Computed values

Crystal  Symmetry  Method  Shear modulus of elasticity [GPa]  Elastic modulus (E) [GPa]  Poisson's ratio  D_calc [g/cm3]  Bulk modulus of elasticity [GPa]  A_U
MnAgAl2  P4/mmm  r²SCAN  61.1  154  0.26  6.01  106  0.69
CaY2Te3  P-3m1  r²SCAN+rVV10  24.9  65.1  0.31  5.58  56.9  4.4
Ag2HgGeSe2S2  C2  r²SCAN+rVV10  12.9  34.9  0.36  6.15  39.6  0.88
LaScS2  R-3m  r²SCAN  48.2  123  0.28  4.83  92.3  2.0
NbZnAl2  P4/mmm  r²SCAN  87.7  216  0.23  5.76  135  0.23
Au5GaSb  P4/mmm  r²SCAN  19.0  53.9  0.42  14.3  108  0.34
Sr2IrPd3Sn4  P-4m2  r²SCAN  22.6  62.4  0.38  8.41  83.4  0.99
Hf2NbRu5B2  P4/mbm  r²SCAN  140  357  0.28  11.9  266  0.11
CoSn8  P-62m  r²SCAN  9.0  25.4  0.42  7.38  50.2  1.0
MnPd5  P-62m  r²SCAN  51.5  140  0.36  10.9  168  0.16
K2LuIrO6  Fm-3m  r²SCAN  80.9  203  0.25  6.66  137  0.59
Hf5TaN6  C2/m  r²SCAN  155  394  0.27  14  291  0.81
NdPt2B  P6_222  r²SCAN  46.0  126  0.36  13.2  153  0.05
Hf2WSi2  P4/mbm  r²SCAN  126  310  0.23  12  190  0.22
Zn6VO4(PO4)3  P1  r²SCAN  24.0  58.4  0.22  3.91  33.1  0.52
ZnMn2Se4  Fd-3m  r²SCAN  18.5  51.0  0.38  5.39  68.4  3.6